Calculations on Sr7Zr(BO3)6 (space group R-3) with r2SCAN yield a per-axis rms displacement of Sr atoms from equilibrium at 298 K of 0.096 Å, a per-axis rms displacement of Zr atoms from equilibrium at 298 K of 0.070 Å, a per-axis rms displacement of B atoms from equilibrium at 298 K of 0.086 Å and a per-axis rms displacement of O atoms from equilibrium at 298 K of 0.109 Å.

With r2SCAN, we obtain for Ta3Ge (space group P42/n) a per-axis rms displacement of Ta atoms from equilibrium at 298 K of 0.061 Å and a per-axis rms displacement of Ge atoms from equilibrium at 298 K of 0.062 Å.

Calculations on ScFe6Sn6 (space group P6/mmm) with r2SCAN yield a per-axis rms displacement of Sc atoms from equilibrium at 298 K of 0.097 Å, a per-axis rms displacement of Fe atoms from equilibrium at 298 K of 0.075 Å and a per-axis rms displacement of Sn atoms from equilibrium at 298 K of 0.076 Å.

Calculations on Ba(NH3)(BH4)2 (space group Pnma) with r2SCAN yield a per-axis rms displacement of Ba atoms from equilibrium at 298 K of 0.136 Å, a per-axis rms displacement of B atoms from equilibrium at 298 K of 0.153 Å, a per-axis rms displacement of N atoms from equilibrium at 298 K of 0.186 Å and a per-axis rms displacement of H atoms from equilibrium at 298 K of 0.263 Å.

With r2SCAN+U, we obtain for BiCoIrO6 (space group P42nm) a per-axis rms displacement of Bi atoms from equilibrium at 298 K of 0.061 Å, a per-axis rms displacement of Co atoms from equilibrium at 298 K of 0.067 Å, a per-axis rms displacement of Ir atoms from equilibrium at 298 K of 0.052 Å and a per-axis rms displacement of O atoms from equilibrium at 298 K of 0.082 Å.

Calculations on BaNpO4(OH)·H2O (space group P-1) with r2SCAN yield a per-axis rms displacement of Ba atoms from equilibrium at 298 K of 0.105 Å, a per-axis rms displacement of Np atoms from equilibrium at 298 K of 0.089 Å, a per-axis rms displacement of O atoms from equilibrium at 298 K of 0.130 Å and a per-axis rms displacement of H atoms from equilibrium at 298 K of 0.204 Å.

With r2SCAN+rVV10, we obtain for C3H4CuN3S (space group P21/c) a per-axis rms displacement of Cu atoms from equilibrium at 298 K of 0.135 Å, a per-axis rms displacement of C atoms from equilibrium at 298 K of 0.126 Å, a per-axis rms displacement of N atoms from equilibrium at 298 K of 0.119 Å, a per-axis rms displacement of H atoms from equilibrium at 298 K of 0.214 Å and a per-axis rms displacement of S atoms from equilibrium at 298 K of 0.119 Å.

With r2SCAN+U, we obtain for SrFe3(P2O7)2 (space group P21/c) a per-axis rms displacement of Sr atoms from equilibrium at 298 K of 0.093 Å, a per-axis rms displacement of Fe atoms from equilibrium at 298 K of 0.078 Å, a per-axis rms displacement of P atoms from equilibrium at 298 K of 0.068 Å and a per-axis rms displacement of O atoms from equilibrium at 298 K of 0.089 Å.

With r2SCAN+U, we obtain for Li3FeF6 (space group Pna21) a per-axis rms displacement of Li atoms from equilibrium at 298 K of 0.127 Å, a per-axis rms displacement of Fe atoms from equilibrium at 298 K of 0.083 Å and a per-axis rms displacement of F atoms from equilibrium at 298 K of 0.109 Å.

Calculations on Ca2YAgS4 (space group P2/m) with r2SCAN yield a per-axis rms displacement of Ag atoms from equilibrium at 298 K of 0.246 Å, a per-axis rms displacement of Ca atoms from equilibrium at 298 K of 0.097 Å, a per-axis rms displacement of Y atoms from equilibrium at 298 K of 0.088 Å and a per-axis rms displacement of S atoms from equilibrium at 298 K of 0.093 Å.

Calculations on A-site-ordered perovskite NdCu3Fe4O12 with r2SCAN+U yield a per-axis rms displacement of Nd atoms from equilibrium at 298 K of 0.065 Å, a per-axis rms displacement of Cu atoms from equilibrium at 298 K of 0.059 Å, a per-axis rms displacement of Fe atoms from equilibrium at 298 K of 0.061 Å and a per-axis rms displacement of O atoms from equilibrium at 298 K of 0.071 Å.

With r2SCAN+U, we obtain for orthorhombic CrVO4 (space group Cmcm) a per-axis rms displacement of Cr atoms from equilibrium at 298 K of 0.062 Å, a per-axis rms displacement of V atoms from equilibrium at 298 K of 0.062 Å and a per-axis rms displacement of O atoms from equilibrium at 298 K of 0.080 Å.